First-principles data

pristine TiN(100), inhibitor layer of octylphosphonic acid (bound by OctPO3H2 → PC8H18O3* + ½ H2), grafting density 0.6 molecules/nm², 1.78 nm² simulation cell; r²SCAN+rVV10 (remark: its electronic state is in doubt); mean length of the O-Ti bonds to the surface: 2.08 Å; mean Bader charge of a molecule's largest adsorbed fragment: -0.83 e; change in the cell's dipole moment from the uninhibited surface (positive if its positive end points outward): 0.02 e Å